Computed values

hydrogenated amorphous silicon carbonitride (SiCN:H) with 21% H (modelled as Si46N32C26H28), reaction Si-N + HCl → Si-Cl + H-N of one molecule with one Si-N bond, at one 1.79 Å bond picked for a low product, with the attacked Si bonded to 1 H and 3 N, and the leaving N to 3 Si at angles of 89° and 120° to the bond by r2SCAN+rVV10 (remark: the glass is a bond-switching model; this glass's gap and easiest reactions may be those of defects) => ΔE_ZPE (free gas + empty glass → pre-reactive complex) 0.05 eV, ZPE-corrected minus uncorrected reaction energy (both measured from the free gas and the empty glass) 0.16 eV
porous carbon-doped oxide (SiCOH) with a methyl-to-silicon ratio of 2:3 (Si27C18O45H54 supercell), reaction Si-CH3 + CH3OH → Si-OCH3 + CH4 of one molecule with one Si-CH3 bond, at one 1.84 Å bond picked as typical, with the attacked Si bonded to 3 O and 1 C, and the leaving C to 3 H and 1 Si at angles of 111°, 111° and 111° to the bond by r2SCAN+rVV10 (remark: the glass is a bond-switching model) => ΔE_ZPE (free gas + empty glass → pre-reactive complex) 0.04 eV, zero-point energy (ZPE) contribution to the transition state energy, referenced to the isolated molecule and the empty glass -0.07 eV, zero-point contribution to the reaction energy (referenced to the isolated molecule and the empty glass, by-product in the gas phase) -0.01 eV